Relaxed structures from a DFT study of Te on P's site at the P core of the Lomer edge dislocation in GaP (F-43m)

They can include metastable forms and reference structures, such as a clean host or a free molecule. Learned potentials proposed many of the starting structures, and made any amorphous part.

The defect in the perfect supercell (Ga288P287Te, charge -1), relaxed in r2SCAN:
576
Lattice="20.0321 -18.8864 0 20.0321 18.8864 0 0 0 15.4207" pbc="T T T"
Ga 22.261 -15.736 -0.001
P 22.257 -13.376 -0.001
Ga 24.483 -12.591 0.001
P 17.805 -10.228 -0.001
P 24.48 -10.229 0.003
Ga 20.031 -9.442 0
Ga 26.704 -9.447 0.006
P 20.03 -7.081 0.001
P 26.703 -7.083 0.006
Ga 15.579 -6.295 -0.001
Ga 22.254 -6.295 0.002
Ga 28.927 -6.306 0.017
P 15.579 -3.935 0
P 22.251 -3.934 0.002
P 28.88 -3.939 0.021
P 35.66 -3.94 0.033
Ga 11.129 -3.147 -0.001
Ga 17.803 -3.149 0.001
Ga 24.472 -3.144 0.003
P 11.129 -0.787 0
P 17.805 -0.788 0.002
P 24.478 -0.785 0.003
P 37.847 -0.782 -0.002
P 31.146 -0.733 0.019
Ga 0.01 0.005 -0.001
Ga 6.68 0 -0.001
Ga 13.355 -0.002 0.001
Ga 20.029 0 0.002
Ga 26.698 0.008 0.006
Ga 33.394 0.012 0.011
P 6.678 2.361 0
P 13.356 2.359 0.002
P 20.032 2.361 0.002
P 26.705 2.366 0
Ga 8.904 3.144 0.001
Ga 15.582 3.143 0.002
Ga 22.255 3.15 0.001
Ga 35.615 3.156 0
P 8.903 5.505 0.003
P 15.584 5.503 0.003
P 22.257 5.51 0
Ga 11.129 6.286 0.004
Ga 17.808 6.292 0.002
Ga 24.482 6.299 -0.001
P 11.129 8.648 0.005
P 17.811 8.653 0.002
Ga 13.366 9.401 0.018
Ga 20.035 9.443 0
P 13.378 11.764 0.038
P 20.037 11.803 0
Ga 17.852 15.745 0.014
Ga 31.02 -3.049 0.233
Ga 18.92 -15.735 1.925
P 18.918 -13.375 1.926
P 25.596 -13.377 1.929
Ga 14.466 -12.586 1.925
Ga 21.143 -12.589 1.927
P 14.466 -10.226 1.926
P 21.141 -10.229 1.928
P 27.821 -10.231 1.931
Ga 10.014 -9.44 1.924
Ga 16.691 -9.44 1.927
Ga 23.367 -9.443 1.93
P 10.015 -7.08 1.925
P 16.691 -7.081 1.927
P 23.365 -7.082 1.931
P 30.044 -7.089 1.937
Ga 12.24 -6.294 1.925
Ga 18.916 -6.294 1.928
Ga 25.588 -6.297 1.935
Ga 32.266 -6.308 1.94
P 5.568 -3.932 1.925
P 12.241 -3.933 1.926
P 18.915 -3.935 1.929
P 25.57 -3.935 1.939
Ga 7.792 -3.146 1.925
Ga 14.465 -3.147 1.927
Ga 21.139 -3.147 1.93
Ga 34.509 -3.135 1.937
P 1.119 -0.785 1.926
P 7.791 -0.785 1.927
P 14.467 -0.787 1.929
P 21.141 -0.786 1.93
P 27.814 -0.781 1.932
P 34.505 -0.78 1.932
Ga 3.343 0.003 1.926
Ga 10.017 0 1.927
Ga 16.693 -0.002 1.929
Ga 23.366 0.002 1.931
Ga 36.735 0.006 1.926
P 3.34 2.364 1.927
P 10.016 2.36 1.929
P 16.694 2.358 1.93
P 23.369 2.362 1.928
P 30.04 2.387 1.933
P 36.726 2.365 1.925
Ga 5.565 3.149 1.928
Ga 12.243 3.144 1.93
Ga 18.92 3.146 1.93
Ga 25.593 3.152 1.928
Ga 32.272 3.156 1.928
P 12.244 5.504 1.932
P 18.921 5.507 1.929
P 25.595 5.512 1.926
P 32.272 5.515 1.925
Ga 7.79 6.294 1.93
Ga 14.474 6.278 1.936
Ga 21.146 6.295 1.928
Ga 27.819 6.301 1.925
P 14.479 8.636 1.943
P 21.147 8.656 1.927
P 27.821 8.661 1.924
Ga 10.015 9.433 1.933
Ga 16.703 9.436 1.931
Ga 23.372 9.444 1.926
P 16.701 11.8 1.931
P 23.373 11.805 1.926
Ga 18.93 12.587 1.929
Ga 25.598 12.594 1.925
P 18.943 14.949 1.939
Ga 21.164 15.741 1.93
P 32.283 -3.941 1.975
Ga 27.784 -3.142 1.954
Ga 30.03 0.035 1.952
P 20.033 -16.524 3.852
Ga 22.259 -15.737 3.854
P 15.578 -13.376 3.852
P 22.257 -13.376 3.854
Ga 17.805 -12.589 3.853
Ga 24.483 -12.59 3.856
P 11.127 -10.226 3.852
P 17.804 -10.229 3.854
P 24.482 -10.229 3.857
Ga 13.353 -9.44 3.853
Ga 20.029 -9.443 3.856
Ga 26.707 -9.444 3.858
P 13.353 -7.08 3.853
P 20.028 -7.082 3.857
P 26.706 -7.082 3.86
Ga 8.904 -6.293 3.852
Ga 15.579 -6.295 3.854
Ga 22.252 -6.295 3.858
Ga 28.927 -6.294 3.865
P 8.905 -3.933 3.853
P 15.578 -3.935 3.855
P 22.245 -3.934 3.86
P 28.928 -3.932 3.861
P 35.619 -3.934 3.855
Ga 4.46 -3.145 3.854
Ga 11.13 -3.147 3.854
Ga 17.802 -3.149 3.855
Ga 24.464 -3.144 3.865
Ga 31.151 -3.139 3.884
P 4.455 -0.785 3.853
P 11.13 -0.787 3.855
P 17.805 -0.789 3.856
P 24.476 -0.784 3.859
P 31.157 -0.78 3.858
P 37.842 -0.785 3.853
Ga 0.005 0.002 3.853
Ga 6.681 0.001 3.854
Ga 13.356 -0.002 3.856
Ga 20.029 0 3.857
Ga 26.698 0.008 3.86
Ga 33.383 0.008 3.859
P 6.679 2.362 3.855
P 13.357 2.358 3.857
P 20.031 2.361 3.857
P 26.704 2.367 3.857
P 33.385 2.366 3.853
Ga 8.905 3.147 3.856
Ga 15.583 3.14 3.859
Ga 22.255 3.15 3.856
Ga 28.925 3.166 3.86
Ga 35.612 3.152 3.853
P 8.904 5.509 3.857
P 15.586 5.5 3.862
P 22.258 5.51 3.855
P 28.93 5.521 3.855
Ga 11.131 6.291 3.858
Ga 17.809 6.293 3.858
Ga 24.482 6.3 3.854
Ga 31.158 6.301 3.853
P 11.131 8.654 3.86
P 17.811 8.654 3.859
P 24.484 8.659 3.853
Ga 13.356 9.436 3.861
Ga 20.036 9.442 3.856
Ga 26.709 9.449 3.852
P 13.358 11.799 3.859
P 20.037 11.803 3.856
P 26.71 11.808 3.851
Ga 15.583 12.591 3.854
Ga 22.263 12.592 3.854
P 22.268 14.953 3.856
Ga 17.814 15.742 3.856
Ga 18.919 -15.736 5.78
P 18.918 -13.376 5.781
P 25.596 -13.376 5.784
Ga 14.465 -12.588 5.78
Ga 21.143 -12.589 5.782
P 14.465 -10.228 5.78
P 21.143 -10.228 5.783
P 27.821 -10.23 5.785
Ga 10.014 -9.439 5.78
Ga 16.69 -9.441 5.781
Ga 23.368 -9.442 5.785
P 10.016 -7.079 5.78
P 16.69 -7.081 5.783
P 23.366 -7.081 5.785
P 30.048 -7.083 5.785
Ga 12.24 -6.293 5.781
Ga 18.914 -6.295 5.784
Ga 25.591 -6.293 5.785
Ga 32.274 -6.302 5.786
P 5.572 -3.933 5.78
P 12.241 -3.933 5.782
P 18.91 -3.935 5.785
P 25.587 -3.933 5.786
P 32.282 -3.939 5.783
Ga 7.794 -3.145 5.781
Ga 14.466 -3.148 5.783
Ga 21.133 -3.146 5.785
Ga 27.811 -3.145 5.785
Ga 34.507 -3.144 5.781
P 1.117 -0.785 5.78
P 7.793 -0.785 5.782
P 14.467 -0.788 5.784
P 21.14 -0.786 5.785
P 27.817 -0.783 5.783
P 34.502 -0.785 5.78
Ga 3.341 0.002 5.78
Ga 10.017 0.001 5.783
Ga 16.694 -0.004 5.784
Ga 23.364 0.004 5.785
Ga 30.042 0.01 5.782
Ga 36.728 0.003 5.78
P 3.34 2.363 5.781
P 10.017 2.362 5.784
P 16.696 2.355 5.785
P 23.367 2.364 5.784
P 30.044 2.369 5.78
P 36.726 2.363 5.78
Ga 5.565 3.15 5.783
Ga 12.244 3.146 5.785
Ga 18.921 3.146 5.785
Ga 25.591 3.153 5.782
Ga 32.27 3.153 5.78
P 12.244 5.507 5.785
P 18.923 5.506 5.784
P 25.594 5.514 5.781
P 32.272 5.513 5.78
Ga 7.79 6.296 5.785
Ga 14.471 6.29 5.785
Ga 21.148 6.295 5.783
Ga 27.817 6.307 5.78
P 14.473 8.652 5.785
P 21.15 8.655 5.782
P 27.82 8.665 5.78
Ga 10.016 9.441 5.786
Ga 16.698 9.441 5.784
Ga 23.374 9.444 5.781
P 16.697 11.803 5.782
P 23.375 11.805 5.78
Ga 18.924 12.59 5.781
Ga 25.599 12.593 5.78
P 18.926 14.951 5.78
Ga 21.151 15.74 5.78
P 20.033 -16.523 7.707
Ga 22.26 -15.737 7.708
P 15.579 -13.375 7.707
P 22.257 -13.376 7.709
Ga 17.805 -12.589 7.708
Ga 24.483 -12.59 7.71
P 11.127 -10.225 7.707
P 17.804 -10.229 7.709
P 24.482 -10.229 7.712
Ga 13.353 -9.44 7.708
Ga 20.029 -9.443 7.71
Ga 26.707 -9.443 7.712
P 13.353 -7.08 7.708
P 20.029 -7.082 7.711
P 26.706 -7.082 7.713
Ga 8.904 -6.293 7.708
Ga 15.579 -6.295 7.71
Ga 22.252 -6.295 7.712
Ga 28.928 -6.293 7.706
P 8.905 -3.933 7.709
P 15.578 -3.935 7.711
P 22.245 -3.934 7.71
P 28.929 -3.932 7.709
P 35.62 -3.934 7.707
Ga 4.46 -3.146 7.706
Ga 11.13 -3.147 7.71
Ga 17.802 -3.149 7.713
Ga 24.464 -3.144 7.706
Ga 31.15 -3.14 7.683
P 4.455 -0.785 7.707
P 11.13 -0.787 7.71
P 17.805 -0.789 7.713
P 24.477 -0.784 7.711
P 31.157 -0.779 7.706
P 37.842 -0.785 7.705
Ga 0.005 0.002 7.707
Ga 6.681 0.001 7.709
Ga 13.356 -0.002 7.711
Ga 20.029 0 7.713
Ga 26.698 0.008 7.707
Ga 33.383 0.008 7.701
P 6.679 2.362 7.71
P 13.357 2.359 7.712
P 20.031 2.36 7.713
P 26.704 2.368 7.708
P 33.385 2.366 7.706
Ga 8.905 3.147 7.711
Ga 15.583 3.141 7.711
Ga 22.255 3.15 7.712
Ga 28.925 3.166 7.701
Ga 35.612 3.152 7.706
P 8.905 5.509 7.712
P 15.586 5.5 7.709
P 22.258 5.51 7.712
P 28.93 5.521 7.705
Ga 11.131 6.292 7.712
Ga 17.809 6.293 7.711
Ga 24.482 6.3 7.71
Ga 31.158 6.302 7.707
P 11.131 8.654 7.712
P 17.811 8.655 7.71
P 24.484 8.659 7.709
Ga 13.357 9.436 7.71
Ga 20.036 9.442 7.709
Ga 26.709 9.449 7.709
P 13.358 11.8 7.711
P 20.037 11.803 7.707
P 26.71 11.808 7.708
Ga 15.583 12.591 7.711
Ga 22.263 12.592 7.707
P 22.268 14.953 7.703
Ga 17.815 15.742 7.705
Ga 18.921 -15.735 9.634
P 18.918 -13.375 9.636
P 25.596 -13.376 9.638
Ga 14.466 -12.586 9.633
Ga 21.143 -12.589 9.636
P 14.466 -10.226 9.635
P 21.142 -10.229 9.638
P 27.821 -10.23 9.64
Ga 10.014 -9.44 9.635
Ga 16.691 -9.44 9.636
Ga 23.367 -9.442 9.638
P 10.015 -7.08 9.636
P 16.691 -7.081 9.638
P 23.365 -7.082 9.64
P 30.044 -7.088 9.634
Ga 12.24 -6.294 9.636
Ga 18.916 -6.294 9.639
Ga 25.589 -6.296 9.638
Ga 32.267 -6.307 9.629
P 5.568 -3.932 9.635
P 12.241 -3.933 9.638
P 18.915 -3.934 9.64
P 25.57 -3.935 9.633
P 32.284 -3.939 9.59
Ga 7.792 -3.146 9.636
Ga 14.465 -3.147 9.639
Ga 21.139 -3.147 9.64
Ga 27.784 -3.141 9.615
Ga 34.51 -3.135 9.626
P 1.119 -0.785 9.633
P 7.792 -0.785 9.637
P 14.467 -0.787 9.639
P 21.142 -0.786 9.64
P 27.814 -0.781 9.634
P 34.505 -0.779 9.629
Ga 3.343 0.003 9.635
Ga 10.017 0 9.637
Ga 16.693 -0.002 9.64
Ga 23.366 0.002 9.639
Ga 30.03 0.035 9.613
Ga 36.736 0.006 9.632
P 3.341 2.364 9.636
P 10.017 2.36 9.638
P 16.694 2.358 9.64
P 23.369 2.362 9.639
P 30.04 2.387 9.627
P 36.727 2.365 9.633
Ga 5.566 3.149 9.637
Ga 12.243 3.144 9.639
Ga 18.92 3.146 9.64
Ga 25.593 3.152 9.637
Ga 32.273 3.157 9.631
P 12.244 5.504 9.639
P 18.921 5.507 9.639
P 25.595 5.512 9.637
P 32.272 5.515 9.634
Ga 7.79 6.294 9.639
Ga 14.474 6.279 9.635
Ga 21.147 6.295 9.639
Ga 27.819 6.302 9.636
P 14.48 8.636 9.626
P 21.147 8.656 9.637
P 27.821 8.661 9.636
Ga 10.016 9.434 9.639
Ga 16.703 9.436 9.637
Ga 23.373 9.445 9.636
P 16.702 11.8 9.634
P 23.373 11.806 9.635
Ga 18.931 12.587 9.634
Ga 25.598 12.594 9.635
P 18.944 14.95 9.622
Ga 21.164 15.741 9.629
Ga 31.022 -3.047 11.335
P 28.88 -3.938 11.548
P 35.661 -3.94 11.529
P 31.148 -0.732 11.546
Ga 33.394 0.013 11.549
P 13.378 11.764 11.534
Ga 17.851 15.744 11.547
P 20.035 -16.521 11.562
Ga 22.261 -15.736 11.563
P 15.579 -13.372 11.561
P 22.258 -13.375 11.564
Ga 17.807 -12.587 11.563
Ga 24.483 -12.591 11.565
P 11.127 -10.227 11.563
P 17.805 -10.227 11.564
P 24.48 -10.229 11.566
Ga 13.353 -9.441 11.563
Ga 20.03 -9.442 11.565
Ga 26.704 -9.447 11.565
P 13.353 -7.08 11.564
P 20.03 -7.081 11.567
P 26.705 -7.083 11.567
Ga 8.903 -6.293 11.563
Ga 15.579 -6.295 11.565
Ga 22.254 -6.294 11.567
Ga 28.927 -6.305 11.554
P 8.904 -3.933 11.563
P 15.579 -3.935 11.566
P 22.251 -3.934 11.568
Ga 4.458 -3.146 11.563
Ga 11.129 -3.147 11.565
Ga 17.803 -3.148 11.567
Ga 24.471 -3.144 11.568
P 4.454 -0.785 11.563
P 11.129 -0.787 11.565
P 17.806 -0.788 11.567
P 24.478 -0.784 11.567
P 37.847 -0.782 11.56
Ga 0.011 0.006 11.56
Ga 6.68 0 11.564
Ga 13.355 -0.002 11.566
Ga 20.029 0 11.568
Ga 26.698 0.009 11.56
P 6.678 2.361 11.565
P 13.356 2.359 11.567
P 20.032 2.361 11.568
P 26.705 2.366 11.565
P 33.386 2.369 11.56
Ga 8.904 3.145 11.566
Ga 15.582 3.143 11.568
Ga 22.255 3.15 11.566
Ga 28.927 3.159 11.563
Ga 35.615 3.156 11.559
P 8.903 5.505 11.567
P 15.584 5.503 11.568
P 22.258 5.51 11.566
P 28.932 5.516 11.563
Ga 11.129 6.286 11.566
Ga 17.808 6.292 11.566
Ga 24.482 6.299 11.564
Ga 31.159 6.3 11.562
P 11.13 8.649 11.567
P 17.811 8.653 11.566
P 24.484 8.659 11.564
Ga 13.366 9.402 11.551
Ga 20.035 9.443 11.565
Ga 26.708 9.448 11.563
P 20.038 11.804 11.563
P 26.709 11.807 11.562
Ga 15.599 12.58 11.567
Ga 22.263 12.593 11.563
P 22.265 14.953 11.562
Ga 18.93 -15.725 13.49
P 18.922 -13.368 13.491
P 25.591 -13.382 13.494
Ga 14.465 -12.587 13.49
Ga 21.147 -12.585 13.492
P 14.465 -10.228 13.491
P 21.145 -10.225 13.493
P 27.804 -10.246 13.496
Ga 10.014 -9.44 13.49
Ga 16.691 -9.441 13.492
Ga 23.369 -9.44 13.495
P 10.015 -7.08 13.491
P 16.691 -7.081 13.493
P 23.369 -7.079 13.495
P 30.009 -7.121 13.496
Ga 32.277 -6.587 13.497
Ga 12.24 -6.294 13.491
Ga 18.916 -6.294 13.494
Ga 25.595 -6.293 13.496
P 5.568 -3.932 13.491
P 12.241 -3.933 13.492
P 18.915 -3.934 13.495
P 25.587 -3.932 13.496
Te 32.277 -3.936 13.494
Ga 7.792 -3.146 13.491
Ga 14.466 -3.147 13.493
Ga 21.139 -3.147 13.495
Ga 27.805 -3.133 13.495
Ga 34.776 -3.053 13.491
P 1.117 -0.785 13.491
P 7.791 -0.785 13.492
P 14.467 -0.787 13.494
P 21.142 -0.786 13.495
P 27.811 -0.778 13.493
P 34.526 -0.735 13.49
Ga 3.341 0.001 13.49
Ga 10.016 0 13.493
Ga 16.693 -0.002 13.495
Ga 23.367 0.002 13.495
Ga 30.029 0.013 13.492
Ga 36.759 0.033 13.49
P 3.338 2.361 13.491
P 10.016 2.361 13.494
P 16.695 2.358 13.495
P 23.369 2.363 13.494
P 30.044 2.37 13.49
P 36.736 2.386 13.489
Ga 5.563 3.145 13.493
Ga 12.243 3.145 13.495
Ga 18.92 3.146 13.495
Ga 25.593 3.151 13.493
Ga 32.272 3.151 13.49
P 12.243 5.505 13.495
P 18.921 5.507 13.494
P 25.595 5.512 13.492
P 32.272 5.512 13.49
Ga 7.783 6.282 13.495
Ga 14.472 6.285 13.496
Ga 21.147 6.295 13.494
Ga 27.819 6.302 13.491
P 14.473 8.646 13.495
P 21.147 8.656 13.492
P 27.821 8.662 13.49
Ga 9.998 9.403 13.496
Ga 16.701 9.431 13.495
Ga 23.373 9.444 13.491
P 16.706 11.797 13.493
P 23.373 11.805 13.491
Ga 18.933 12.59 13.492
Ga 25.598 12.593 13.49
P 18.932 14.952 13.491
Ga 21.157 15.74 13.49
P 20.035 -16.521 15.419
P 15.579 -13.372 15.418
Ga 17.806 -12.588 15.419
P 11.127 -10.227 15.417
Ga 13.353 -9.441 15.418
P 13.353 -7.081 15.419
Ga 8.903 -6.293 15.418
P 8.904 -3.933 15.419
Ga 4.458 -3.146 15.418
P 4.454 -0.785 15.418
P 33.386 2.367 15.419
Ga 28.927 3.159 15.419
P 28.932 5.516 15.418
Ga 31.159 6.3 15.417
P 24.483 8.659 15.419
Ga 26.708 9.448 15.418
P 26.709 11.807 15.418
Ga 15.598 12.579 15.419
Ga 22.263 12.593 15.419
P 22.265 14.953 15.419
